Computed values

Al5Cr3V [Imm2]
functional: LDA
remark: doubtful: it includes the strain energy of another functional's geometry
mixing energy relative to V4Al5 and Cr4Al5 in the I4/mmm structure: -4.927 meV atom⁻¹